Task: estimate the LDA result for a neutral missing K atom (16-fold site) in KGa3 [F222, orthorhombic] (24-atom supercell, K-rich conditions).
Answer: defect formation energy 1.01 eV

Q: What does r²SCAN give for a neutral Pt vacancy (site 3 of 3) in Y2Pt4NiAl3 [P-4m2] (30-atom cell, from the pure elements)?
A: The defect formation energy is 2.77 eV.

Task: estimate the LDA result for a neutral native Te interstitial in KInTe2 [I4/mcm, tetragonal] (32-atom supercell, referenced to the pure elements) (remark: doubtful: it includes the strain energy of another functional's geometry).
Answer: defect formation energy 0.66 eV

Q: What does r²SCAN give for neutral Al on the P site (site 5 of 7) in InGaAl5P7 [R3m, rhombohedral] (42-atom supercell, referenced to the pure elements) (remark: doubtful: it includes the strain energy of another functional's geometry)?
A: The defect formation energy is 4.47 eV.